Simulation summary

| compound | space group | system | functional | lattice thermal conductivity within one 100 nm grain (a) [W/(m K)] | lattice thermal conductivity within one 100 nm grain (b) [W/(m K)] | lattice thermal conductivity within one 100 nm grain (c) [W/(m K)] |
|---|---|---|---|---|---|---|
| Bi6TeO12 | R-3 | calculated at 600 K | r2SCAN+rVV10 | 1.1 | 1.1 | 1.8 |
| B6P | R-3m | at 300 K | r2SCAN | 48 | 48 | 42 |
| BiGa2S4 | P4/nnc | calculated at 300 K | r2SCAN | 1.8 | 1.8 | 4.3 |
| K4ZnP2 | R-3m | calculated at 300 K | r2SCAN+rVV10 | 1.3 | 1.3 | 1.1 |
| HgVO3 | P-1 | calculated at 300 K | r2SCAN+rVV10 | 3.3 | 1.2 | 1.4 |
| Gd6IrO12 | R-3 | calculated at 300 K | r2SCAN | 2.8 | 2.8 | 3.4 |
| ZnFeCrO4 | Imma | calculated at 600 K | r2SCAN+U | 6.3 | 7.2 | 5.8 |
| digallium tritelluride | Imm2 | calculated at 300 K | r2SCAN+rVV10 | 4.8 | 1.9 | 1.7 |